Crystal	Symmetry	Theory	Result
Pd₄Ba₃P₄	Pmmm	r2SCAN	avg. Bader charge (Ba) 1.30 e; avg. Bader charge (Pd) -0.32 e; avg. Bader charge (P) -0.66 e
Ru₃La₂	Cmce	r2SCAN	avg. Bader charge (La) 1.34 e; avg. Bader charge (Ru) -0.89 e
Ba₅Bi₂O₁₁	C2	r2SCAN	avg. Bader charge (Ba) 1.60 e; avg. Bader charge (Bi) 2.49 e; avg. Bader charge (O) -1.18 e
Bi₃Y₄Se	Cmmm	r2SCAN+rVV10	avg. Bader charge (Y) 1.71 e; avg. Bader charge (Bi) -1.75 e; avg. Bader charge (Se) -1.56 e
Al₂Pt₃Ti	P-3m1	r2SCAN	avg. Bader charge (Ti) 1.61 e; avg. Bader charge (Pt) -1.94 e; avg. Bader charge (Al) 2.10 e
NiZnMg₂O₄	P2/m	r2SCAN+U	avg. Bader charge (Mg) 1.75 e; avg. Bader charge (Zn) 1.32 e; avg. Bader charge (Ni) 1.28 e; avg. Bader charge (O) -1.52 e
Co₄ZrSc₂Ge₄	Immm	r2SCAN	avg. Bader charge (Sc) 1.55 e; avg. Bader charge (Zr) 1.58 e; avg. Bader charge (Co) -0.29 e; avg. Bader charge (Ge) -0.88 e
Tl3Sr2PaS6	C2/m	r2SCAN+rVV10	avg. Bader charge (Tl) 0.60 e; avg. Bader charge (Sr) 1.53 e; avg. Bader charge (Pa) 2.33 e; avg. Bader charge (S) -1.20 e